1. Sc6MgCu5 (#65): r2SCAN Sc-3d N(EF) per eV per Sc atom 0.84, Cu-3d N(EF) per eV per Cu atom 0.096
2. K3PrDy2Te6 (C2/m): HSE06 (remark: 4f levels left out) theoretical band-gap energy 1.89 eV
3. Sr5Ga2F16 (#68): r2SCAN first-neighbor distance r(Ga–F) 1.87 Å, first-neighbor distance r(Sr–F) 2.43 Å
4. CaCoIr (#74): r2SCAN theoretical band-gap energy 0.00 eV
5. CuAu2Zn (#123): r2SCAN B0 147 GPa
6. RaMg2S3 (#71): r2SCAN E_above_hull 9 meV per atom, cohesive energy per atom 4.16 eV per atom, mass per unit volume 4.29 g/cm³, heat of formation with spin-orbit effects included -1.868 eV per atom
7. K4SiS4 (#137): HSE06 theoretical minimum vertical gap between the valence and conduction bands 4.05 eV, theoretical energy gap including spin-orbit interaction 4.05 eV
8. BaPt3Ga2 (P6/mmm): r2SCAN hyperbolic spectral bandwidth Δ(ħω) 0.00 eV, mean imaginary part of the interband dielectric function from 800 to 2500 nm 35
9. U2Os2Zn (#71): r2SCAN principal EFG component Vzz at the Zn site 10.4 ×10²¹ V/m², zinc electric field gradient (EFG) asymmetry parameter 0.46, size of the Zn NMR quadrupolar coupling CQ 30.6 MHz, highest zero-field quadrupole resonance frequency of the Zn nuclei 8.83 MHz
10. Sr4Pd2Ga3 (#12): r2SCAN Sr-4d N(EF) per eV per Sr atom 0.45, Pd-4d N(EF) per eV per Pd atom 0.17, Ga-4s N(EF) per eV per Ga atom 0.034, Ga-4p N(EF) per eV per Ga atom 0.50
11. CePtBr6 (#12): r²SCAN+rVV10 shifted to the HSE06 gap n(0) 2.22, electronic dielectric constant 4.91, real refractive index (589 nm) 2.68, long-wavelength Δn 0.287, birefringence Δn at 589 nm 0.934, direct absorption edge (α = 1 μm⁻¹) 1.62 eV
12. LaMg2GaN (#63): r2SCAN principal EFG component Vzz at the N site 0.78 ×10²¹ V/m², nitrogen electric field gradient (EFG) asymmetry parameter 0.20, size of the N NMR quadrupolar coupling CQ 0.385 MHz, highest zero-field quadrupole resonance frequency of the N nuclei 0.308 MHz
13. FeCu6Zn12 (#148): r2SCAN Fe 3d electron count per atom (filled states) 6.9, centre of gravity of the occupied Fe 3d states with respect to the Fermi energy -2.86 eV, Cu 3d electron count per atom (filled states) 9.8, centre of gravity of the occupied Cu 3d states with respect to the Fermi energy -3.49 eV, Zn 3d electron count per atom (filled states) 10, centre of gravity of the occupied Zn 3d states with respect to the Fermi energy -7.75 eV
14. Ta2ZnAl3 (#194): r2SCAN single-crystal elastic constant C11 318 GPa, single-crystal elastic constant C12 79.9 GPa, single-crystal elastic constant C13 89.7 GPa, single-crystal elastic constant C33 337 GPa, single-crystal elastic constant C44 111 GPa
15. Ag2NiTi2S6 (P-31m): r2SCAN bulk/shear modulus ratio 3.69, speed of sound (longitudinal) 4.52 km s⁻¹, vt 2.02 km s⁻¹, average elastic wave velocity vm 2.28 km s⁻¹, Debye temperature (ΘD) 256 K, minimal lattice thermal conductivity (k_min) 0.68 W m⁻¹ K⁻¹
16. TaV5Mo2 (#139): r2SCAN first-neighbor distance r(Ta–V) 2.66 Å, first-neighbor distance r(V–Mo) 2.66 Å, distance between nearest vanadium atoms 2.66 Å